Computed values

Formula & Symmetry & Method & Calculated band gap [eV] \\
\hline
hexagonal AlYO$_{3}$ & P6$_{3}$/mmc, #194 & DD-r2SCANH with spin-orbit coupling & 6.78 \\